Simulation summary

compound	space group	case	theory	remark	result	experiment
tetragonal TaMo$_2$	P4/mmm	-	DFT (r2SCAN)	-	density of states within about 0.2 eV of the Fermi level 0.439 states/eV per atom; Drude plasma energy (mean over directions) 7.046 eV; Drude plasma energy (in the basal plane) 7.157 eV; Drude plasma energy (along c) 6.819 eV; resistivity times mean free path, ρλ (mean over directions) 8.749 10⁻¹⁶ Ω m²; resistivity times mean free path, ρλ (in the basal plane) 8.655 10⁻¹⁶ Ω m²	-
rhombohedral B$_5$PAs$_3$Sb	R3m	-	GFN1-xTB (tight binding)	-	lowest optical phonon at the zone centre (negative if imaginary) 73.70 cm⁻¹	-
orthorhombic TiNb$_5$	Cmmm	-	r2SCAN+SOC	-	density of states within about 0.2 eV of the Fermi level 1.464 states/eV per atom	-
ScAsO3	R3m	-	DFT-PBEsol	-	energy of formation -2.41 eV per atom	-
CdGaAlSTeSe2	P1	-	r2SCAN+D3(BJ)	doubtful: it includes the strain energy of another functional's geometry	energy of mixing from CdGaAlSSe3 and CdGaAlSTe3 in the P1 structure 8.778 meV/atom	-
27R-SiC	R3m	+1.6% biaxial strain in the (0001) plane, other dimensions held	DFT (r2SCAN)	-	static permittivity 10.1	unstrained SiC (6H, P63mc): static permittivity 9.7
tetragonal PtNi$_2$Ge$_3$	P4/mmm	-	BEEF-vdW	-	volume 14.4 Å³ per atom	-
La2SbTe	R3m	-	DFT-PBEsol	-	volume 33.5 Å³ per atom	-